First-principles data

With r²SCAN, we obtain for Ir3AgCu4 [Cm, monoclinic] (-0.5% isotropic strain within the (001) plane) a lattice constant a of 18.16 Å, a lattice constant b of 2.674 Å, a lattice constant c of 4.545 Å, a density of 14.54 g/cm³, a mean distance to the nearest neighbour of 2.598 Å and a shortest distance from Cu to its first shell of neighbours of 2.596 Å.
Calculations on Sc4SbTe3 [Pmmm, orthorhombic] with HSE06 yield a density of states within about 0.4 eV of the Fermi level of 0.494 states/eV per atom.
Calculations on KCaHf2O6 [Cmmm, orthorhombic] with LDA (remark: doubtful: it includes the strain energy of another functional's geometry) yield an energy of formation of -3.3 eV per atom.
Calculations on VN4 [P-1, triclinic] with HSE06 (remark: not the ground state) yield a density of states within about 0.2 eV of the Fermi level of 0.074 states/eV per atom, a spin polarisation near the Fermi level of 32.99 % and a largest spin moment on one atom of 2.258 μB.
With OFR2, we obtain for Zr6RuIn2 [P-62m, hexagonal] an energy of formation of -0.3 eV per atom.
Calculations on ZrFe6Ge4Si2 [P6/mmm] with PBEsol+DMFT yield a largest lasting moment of a d shell in the paramagnet of 0.930 μB, a largest instantaneous moment of a d shell of 1.896 μB and a mass enhancement of the quasiparticles of 2.252.
Calculations on Si8Ge3C3Sn2 [Pm, monoclinic] (external pressure of 4.5 GPa) with r²SCAN yield a volume of 17 Å³ per atom.
With PBEsol, we obtain for Nb2TaAu2 [I4/mmm, tetragonal] a volume of 17 Å³ per atom.
With PBEsol, we obtain for CrMnNi6 [P4/mmm, tetragonal] a net moment of 0.7 μB per atom.
Calculations on TiAgNiGa [F-43m] with AM05 yield a density of states within about 0.2 eV of the Fermi level of 0.508 states/eV per atom and a mean Fermi velocity of 3.352 10⁵ m/s.
Calculations on CuBeSe2 [I-42d] (-1% uniaxial strain along [110]) with HSE06 yield a density of states within about 0.2 eV of the Fermi level of 0.505 states/eV per atom.
With GLLB-SC, we obtain for Zn6S2Te3Se [P1] (at 2 GPa) a mean electron mass of 0.13 electron masses.